Simulation summary

Within r2SCAN meta-GGA, the (010) facet of monoclinic Cu2SiS3 (slab thickness = 11.0 Å) (remark: doubtful: it includes the strain energy of another functional's geometry) is found to have a surface energy of 0.48 J/m2. The (110) facet of monoclinic Ti3Te4 (space group C2/m, #12) (slab thickness = 10.7 Å) was studied in MVS, where its density of states within about 0.2 eV of the Fermi level equals 0.751 states/eV per atom. monoclinic Si3CN4 (space group Pm, #6) was studied in vdW-DF3-opt1 (remark: doubtful: it includes the strain energy of another functional's geometry), where its formation energy equals -0.52 eV/atom. Within vdW-DF2, the (110) surface of AgZnTe2 (space group I-42d) (4.4 Å film) (remark: doubtful: it includes the strain energy of another functional's geometry) is found to have a surface energy of 0.24 J/m2. The (100) facet of monoclinic TaPd3 (space group P2_1/m, #11) (slab thickness = 9.5 Å) was studied in r2SCAN meta-GGA, where its surface energy equals 1.97 J/m2. Within r2SCAN+SOC, tetragonal LaAu2GaSi (space group P4/nmm, #129) is found to have a density of states within about 0.4 eV of the Fermi level of 0.353 states/eV per atom. Within DFT-LDA, Hg_Al in tetragonal MgAg6Al (space group P4/mmm, #123) (1-in-4 replacement) (remark: doubtful: it includes the strain energy of another functional's geometry) is found to have a substitution energy of 0.41 eV. The (0001) surface of TiMo4 (space group R-3m) (13.6 Å film) was studied in HSE06 hybrid DFT (remark: doubtful: it includes the strain energy of another functional's geometry), where its surface energy equals 3.07 J/m2. Neutral V_Sc (next to 4 In and 8 Sc) in tetragonal ordered Sc3In0.5Ga0.5 (space group P4/mmm, #123) (32-site supercell) was studied in HISS, where its density of states within about 0.4 eV of the Fermi level equals 1.034 states/eV per atom. The (001) facet of monoclinic Ba4PdAu (space group C2/c, #15) (slab thickness = 6.4 Å) was studied in r2SCAN meta-GGA, where its work function equals 2.32 eV. Within r2SCAN+SOC, the (001) facet of orthorhombic Ag2In (space group Cmcm, #63) (slab thickness = 12.0 Å) is found to have a work function of 4.29 eV. Mn_Mg in tetragonal Mg2PdZn5 (space group I4/mmm, #139) (1-in-8 replacement) was studied in HSE06 hybrid DFT (remark: doubtful), where its substitution energy equals 0.09 eV. A neutral La vacancy in La3VAlS7 (space group P63) (24-atom cell, from the pure elements) was studied in r2SCAN+rVV10 (remark: not the ground state; doubtful: it includes the strain energy of another functional's geometry), where its formation energy equals 7.52 eV. The (010) facet of orthorhombic CsOsNO3 (space group Pnma, #62) (slab thickness = 7.3 Å) was studied in r2SCAN+D3(BJ)-ATM, where its electron affinity equals 3.88 eV. Neutral Cu_Pd (13-fold site) in hexagonal Pd6Cu2Ge (space group P-62m, #189) (27-site supercell) was studied in r2SCAN+D3(BJ), where its density of states within about 0.4 eV of the Fermi level equals 0.475 states/eV per atom. Within DFT (PBEsol), neutral V_Zn in orthorhombic AuCu5Zn2 (space group Pbam, #55) (32-site supercell) is found to have a density of states within about 0.4 eV of the Fermi level of 0.300 states/eV per atom.